Calculated properties

ωB97M-V/SMD//B3LYP-D4 gives Ge–Ge bond scission by aqueous OH⁻ in Ge(GeH3)(SiH3)(OH)-GeH3 (SiGe cluster model) (3 further explicit waters, etchant at 1 mol/L, associative path) (remark: this method missed its lab check; the change with temperature is unreliable; ωB97M-V's barriers for Ge and SiGe are far above those from measured etch rates) an activation free energy at 80 °C (largest rise from the reactants or any earlier minimum) of 93.5 kJ mol⁻¹ and a log10 of the per-bond transition state theory rate in s⁻¹ at 80 °C in 1 M etchant of -1.0.

ωB97M-V/SMD//B3LYP-D4 predicts that the wet-etch step in which aqueous H2O2 breaks the Ge-O bond of the GeO2 cluster model GeCl2(OH)-OGeH3 while keeping its own O-O bond (3 further explicit waters, etchant at 1 mol/L, associative path) (remark: this method missed its lab check; the change with temperature is unreliable) has an activation free energy at 80 °C (largest rise from the reactants or any earlier minimum) of 66.5 kJ mol⁻¹ and a log10 of the per-bond transition state theory rate in s⁻¹ at 80 °C in 1 M etchant of 3.0.

ωB97M-V/SMD//B3LYP-D4 predicts that aqueous-phase Si–C bond cleavage by H2O in Si(OH)3-CH2SiH3 (SiC or SiCO cluster model) (3 further explicit waters, in pure water, associative path) (remark: this method missed its lab check; the change with temperature is unreliable) has an activation free energy at 80 °C (largest rise from the reactants or any earlier minimum) of 193.3 kJ mol⁻¹, a log10(k_Eyring/s⁻¹) per bond at 80 °C in pure water of -15.7, an activation free energy at 160 °C (largest rise from the reactants or any earlier minimum) of 208.1 kJ mol⁻¹ and a log10(k_Eyring/s⁻¹) per bond at 160 °C in pure water of -12.1.

ωB97M-V/SMD//B3LYP-D4 gives the aqueous reaction Si(NHSiH3)2(NH2)-NHSiH3 + HF2⁻ (Si–N scission, SiN_x cluster model) (3 further explicit waters, etchant at 1 mol/L, associative path) (remark: this method missed its lab check; the change with temperature is unreliable; probably overstates the barrier, as another protonated group would leave first; ωB97M-V's Si-N barriers are far below those from measured etch rates) an activation free energy at 80 °C (largest rise from the reactants or any earlier minimum) of 81.3 kJ mol⁻¹ and a log10 of the per-bond transition state theory rate in s⁻¹ at 80 °C in 1 M etchant of 0.8.

ωB97M-V/SMD//B3LYP-D4 predicts that the oxidation of the Si–Si bond in the silicon cluster model SiH2(OH)–Si(SiH3)3 by aqueous peracetic acid (3 further explicit waters, etchant at 1 mol/L, multistep oxidation) (remark: this method missed its lab check; the change with temperature is unreliable) has an activation free energy at 80 °C (largest rise from the reactants or any earlier minimum) of 89.6 kJ mol⁻¹ and a log10 of the per-bond transition state theory rate in s⁻¹ at 80 °C in 1 M etchant of -0.4.